Q: What does the learned potential PET-MAD (on structures that it relaxed and DFT didn't) give for BiCaF7 (C2/c) (ion: Li, by: interstitial)?
A: The Li interstitial migration energy E_m (machine learning interatomic potential) is 0.11 eV and the E_m (Li_i, 3D, MLIP) is 1.50 eV.

Q: What does the learned potential PET-OMat (on structures that it relaxed and DFT didn't) give for CrBO3 (Pnma) (ion: Li, by: interstitial)?
A: The Li interstitial migration energy E_m (machine learning interatomic potential) is 1.61 eV and the E_m (Li_i, 3D, MLIP) is 2.42 eV.